Calculated properties

r2SCAN+rVV10 gives the reaction Cu* + ZrCl4(g) → [1 Zr in Cu's place, with 2 Cl adsorbed]* + CuCl2(g) at a top Cu atom (originally bonded to 3 O) on adsorbate-free CuO(111) (periodic surface cell, 1.39 nm² in area) (remark: not checked against measurements; a lower magnetic state may exist; r2SCAN+rVV10 distorts this crystal's cell) a reaction energy of the conversion of -1.45 eV.
rev-vdW-DF2//r2SCAN+rVV10 gives the reaction Hf* + 4 F* + 4 HNMe2(g) → Hf vacancy + Hf(NMe2)4(g) + 4 HF(g) at a top Hf atom (originally bonded to 6 F) on amorphous HfOF<sub>2</sub> (a-HfOF<sub>2</sub>) (periodic surface cell, 1.39 nm² in area) (remark: r2SCAN+rVV10 missed its lab check on which materials etch; one site of one small amorphous model) an overall reaction energy per atom removed of 6.81 eV.
r2SCAN meta-GGA gives a regular Al-O bond near the interface of amorphous Al2O3 on β-Ga2O3(-201) (1.1 Å into the amorphous Al2O3 from interface 2, total charge 0, reaction: Al-O + H2 → Al-H + H-O) (remark: one path at one site in one model; only H's modes are counted, with one too many at the saddle; not checked against measurements) a zero-point correction to the forward barrier (with hydrogen) of -0.010 eV, a zero-point correction to the forward barrier (with deuterium) of -0.007 eV, a zero-point correction to the reverse barrier (with hydrogen) of -0.078 eV, a zero-point correction to the reverse barrier (with deuterium) of -0.055 eV, a zero-point correction to the reaction energy (with hydrogen) of 0.069 eV and a zero-point correction to the reaction energy (with deuterium) of 0.049 eV.
r2SCAN+rVV10 with HSE06 band edges gives interstitial Pt in Ge4Se3S [P-1] (an ordered alloy, in the growth that favours it most, with chemical potentials relative to the elements of -1.48 eV for Pt) (remark: a lower state may be missing; an unsure finite-size correction; not checked against measurements) a formation energy with Fermi level at valence band top (charge +4) of 2.03 eV.
DD-r2SCAN gives the Li-H pair (Li<sub>Ga</sub>–H<sub>i</sub>) in β-gallium sesquioxide [C2/m, #12] (on Ga bonded to 4 O at 1.84 Å on average, magnetization 1 μB per cell at charge 0 and 0 μB per cell at charge -1) (remark: the host also self-traps holes; such barriers missed their lab check, and real ones can be far lower) a Marcus capture barrier (hole capture at charge -1) of 0.10 eV.
DD-r2SCAN predicts that the Ga-vacancy pair (Ga<sub>Hf</sub>–Va<sub>O</sub>) in HfZrO<sub>4</sub> (hafnium zirconate) [Pc, #7] (2Hf+1Zr-coordinated O site (mean 2.11 Å), net spin polarization 0 μB in the +1 charge state and 1 μB in the 0 charge state, +1 state taken in its metastable configuration) (remark: one charge is never the lowest (negative U); the host also self-traps holes; such barriers missed their lab check, and real ones can be far lower) has a classical capture barrier from the configuration-coordinate curves (hole capture at charge 0) of 1.64 eV and a Marcus capture barrier (hole capture at charge 0) of 1.77 eV.
a mean-field microkinetic model on optB88-vdW//rev-vdW-DF2 (worse than guessing on published processes) predicts that thermal ALD of copper on Cu(111) with [CuI]3 as the precursor and NH<sub>3</sub> as the co-reactant (doses: 10 Pa for 2 s then 100 Pa for 10 s, with 5 s purges) (remark: this model missed its lab check; growth may be false or begin too cold, as the functionals may put it too far downhill; no growth of Cu) has a net Cu growth per cycle (100 °C) of 0.00 atoms/nm² and a net Cu growth per cycle (200 °C) of 0.00 atoms/nm².
r2SCAN ΔSCF on r2SCAN+rVV10 geometries gives an F atom (in F4HO2W; bonded to W; accepting 2 H bonds from O; one of 4 alike) of the adsorbed product of the step O-WF5* + H2O2 → O-WF4(OOH)* + HF (earlier: WF6 binds at O-H and loses F as HF) on α-cristobalite SiO<sub>2</sub> (101) with silanol number α<sub>OH</sub> = 4.9 nm⁻² (single silanols) (at a coverage of 0.61/nm²) (remark: not checked against measurements; the product may have lower forms) a core-level F 1s binding-energy shift (relative to F bonded to W in gaseous WF6) of -2.03 eV, an initial-state part of the F 1s shift (relative to F bonded to W in gaseous WF6) of -1.22 eV and a final-state (screening) part of the F 1s shift (relative to F bonded to W in gaseous WF6) of -0.81 eV.
harmonic transition-state theory on optB88-vdW//rev-vdW-DF2 gives the surface step Ir(acac)(CO)<sub>2</sub>* → Ir(CO)<sub>2</sub>* + acac* on the iridium (111) surface predosed with 11.2 Al per nm² (1.61 nm² cell, acac: acetylacetonate) (remark: the same calculation in rev-vdW-DF2 missed its lab check on clean surfaces' barriers; the surface itself rearranges; the layer rearranges into a higher form than its reference, and a lower one may exist; the search may have missed a lower arrangement of the layer; no saddle was found on the path; may be too fast, as any rise to the separated fragments isn't counted) a log10 of the reaction probability per collision from the gas (300 °C) of 0.0.
r2SCAN+rVV10 gives an adsorbed Pd monomer on the p(2×2) buckled-dimer phase of clean Si(100) (adsorption only, no surface reaction) (remark: this method missed its lab check; an atom lies within the surface; the intact adatom is only metastable) a binding energy against the free atom (positive if bound) of 4.34 eV.
optB86b-vdW gives a bilayer of SnSSe (Se-Sn-S from the bottom) on SnSSe (S-Sn-Se from the bottom) in AbC AcB stacking (stacking listed bottom to top, anions in uppercase) (remark: not checked against measurements; sensitive to the choice of valence shells) an interlayer spacing between the facing atomic planes of 3.006 Å.
rev-vdW-DF2//r2SCAN+rVV10 predicts that the removal of one surface atom as GeCl4(g) on initially bare Si<sub>0.5</sub>Ge<sub>0.5</sub>(100)-p(2×2) with buckled dimers after adsorption of 8.2 Cl per nm² (periodic surface cell, 1.23 nm² in area) (remark: not checked against measurements; a rebuilt layer, which a real surface needn't reach; an upper bound; one random arrangement of the alloy) has a removal energy (at the easiest site found, with any ligands taken from the surface) of 4.98 eV.
r2SCAN on r2SCAN+rVV10 geometries gives an N atom (in C6H18N3Zr; bonded to 2 C and Zr, and to Ti of the surface; one of 2 alike) of the adsorbed product of the step O-H* + Zr(NMe2)4 → O-Zr(NMe2)3* + HNMe2 on hydroxyl-covered anatase TiO<sub>2</sub>(001) with a terminal OH density of 4.7 × 10¹⁴ cm⁻² (at a coverage of 0.78/nm²) (remark: the real surface's full reconstruction is left out; the product may have lower forms) a Bader charge of N (ground state) of -1.27 e, a Bader charge of N (with the core hole, counting its charge) of -1.21 e and an adsorbate's gain of Bader electrons with the core hole (which overstates the charge transfer) of 0.31.
rev-vdW-DF2 gives the reaction Ru(Me-amd)2(CO)2* → Ru(Me-amd)(CO)2* + Me-amd* on Ru(0001) precovered with 10.1 H per nm² (1.59 nm² cell, Me-amd: N,N'-dimethylacetamidinate) (remark: this method missed its lab check on clean surfaces' barriers; the search may have missed a lower arrangement of the layer) an activation barrier from the adsorbed reactant of 0.40 eV and an energy of the transition state relative to the gas-phase reactant of -3.23 eV.
r2SCAN + Kubo-Greenwood on PBEsol geometries predicts that Sn randomly substituted for Si in orthorhombic NiSi (nickel monosilicide) [Pnma, #62] (6.2 defects per 100 lattice sites, i.e. 12% of the Si sublattice, static lattice, directionally averaged) (remark: the extrapolation to zero broadening is over 20% unsure) has a residual resistivity of 14.6 μΩ cm and a residual resistivity per defect concentration of 2.3 μΩ cm per % of sites.
RPBE//rev-vdW-DF2 predicts that the surface reaction CH<sub>3</sub>NH* → CH<sub>3</sub>N* + H* over η2-CuAl(001) (Al/Cu termination, b < c < a setting) (remark: not checked against measurements) has a reaction energy (each species adsorbed separately) of 0.74 eV.
LC-ωPBE-D3(BJ)/SMD//B3LYP-D4 with no outer waters and a literature proton hydration energy gives the aqueous equilibrium [Y(C3H3O4)(H2O)7]²⁺ ⇌ [Y(C3H2O4)(H2O)5]⁺ + 2 H2O + H⁺ (ligand, in any protonation state: malonate) (remark: the same calculation in ωB97M-V/SMD missed its lab check; the method's mean absolute error on like measurements is 4.1 log units) a pKa at 25 °C of -0.2.
r2SCAN+rVV10 predicts that the band of the N-C stretch of CH3 bonded to N (mixed with the C-C stretch of CH3 bonded to C; the 3rd highest in wavenumber of 3 such; 2 modes per cell) at the reacting site after the step N-H* + Hf(NEtMe)4 → N-Hf(NEtMe)3* + HNEtMe on β-Si3N4(0001) with 6.0 NH2 and 6.0 NH per nm² (1.5 nm² cell) (remark: such values missed their lab check in r2SCAN+rVV10; the product may have lower forms) has a harmonic wavenumber (intensity-weighted mean) of 1000 cm-1.
transition-state theory on RPBE//r2SCAN+rVV10 gives the reaction O-H* + SiHCl3 → O-SiHCl2* + HCl (first ligand exchange) on amorphous InGaZnO<sub>4</sub> with a surface OH density of 6.9 nm⁻² (simulation box cross-sectional area: 1.16 nm2) (remark: r2SCAN+rVV10 missed its lab check on barriers; a higher saddle may lie on the way; one patch of a glass that a learned potential made) a log10 of the rate of crossing the barrier in s⁻¹ (from the gas at 1 Torr, per free site, 200 °C) of -4.4, a log10 of the rate of crossing the barrier in s⁻¹ (from the gas at 1 Torr, per free site, 300 °C) of -3.5 and a log10 of the rate of crossing the barrier in s⁻¹ (from the gas at 1 Torr, per free site, 400 °C) of -2.8.
ωB97X-D3(BJ) gives gaseous Y(OH)(OiPr)2 (name: hydroxodiisopropoxoyttrium) a shortest Y-O distance (center to ligand) of 2.033 Å, a longest Y-O distance (center to ligand) of 2.042 Å, a smallest O-Y-O angle of 119 degrees and a largest O-Y-O angle of 121 degrees.
transition-state theory with Eckart tunneling on ωB97M-V//ωB97X-D3(BJ) gives the abstraction ScBr<sub>3</sub>(g) + CH<sub>3</sub>(g) → ScBr<sub>2</sub>(g) + CH<sub>3</sub>Br(g) (remark: not checked against measurements; in ωB97M-V at 300 °C it's limited by the products' separation, so only an upper bound) a log10 of the rate constant in cm³ molecule⁻¹ s⁻¹ (100 °C, high-pressure limit) of -25.4, a log10 of the rate constant in cm³ molecule⁻¹ s⁻¹ (200 °C, high-pressure limit) of -22.0, a log10 of the rate constant in cm³ molecule⁻¹ s⁻¹ (300 °C, high-pressure limit) of -19.9 and a log10 of the rate constant in cm³ molecule⁻¹ s⁻¹ (400 °C, high-pressure limit) of -18.6.
HSE06-D3(BJ)//r2SCAN+rVV10 predicts that the reaction Hf(CO)2* + 4 F* → HfF4(CO)2(g) at the added Hf atom (originally bonded to 6 F) on HfF<sub>4</sub>(100) plus one HfF<sub>4</sub> unit (periodic surface cell, 1.52 nm² in area) (remark: not checked against measurements) has a desorption energy of the etch product of 1.97 eV.
harmonic transition-state theory on optB88-vdW//rev-vdW-DF2 gives the decomposition of adsorbed Al(CH<sub>3</sub>CH(CH<sub>2</sub>)CH<sub>3</sub>)(CH<sub>2</sub>CHCH<sub>2</sub>) to adsorbed Al(CH<sub>2</sub>CHCH<sub>2</sub>) and CH<sub>3</sub>CH(CH<sub>2</sub>)CH<sub>3</sub> on aluminum-terminated Ni<sub>2</sub>Al<sub>3</sub>(10-11) (remark: the same calculation in rev-vdW-DF2 missed its lab check on barriers) a log10 of the forward rate constant in s⁻¹ (200 °C) of 5.6, a log10 of the forward rate constant in s⁻¹ (300 °C) of 6.8, a log10 of the forward rate constant in s⁻¹ (400 °C) of 7.6 and a log10 of the backward rate constant in s⁻¹ (300 °C, per site at unit coverages) of 4.4.
HSE06 on r2SCAN geometries gives a Zn atom (bonded to 4 O; 3.64 Å from the defect) at an O vacancy (charge 0; the missing O was bonded to 2 Ga and 1 Zn; nearest metals Ga at 1.2 Å, Ga at 1.6 Å, Zn at 2.5 Å, Ga at 3.1 Å and Ga at 3.3 Å) in amorphous oxide of Ga and Zn in the atomic ratio 5:1 (remark: such values missed their lab check; a learned potential made the glass) a quadrupole coupling C_Q of ⁶⁷Zn of -16.9 MHz.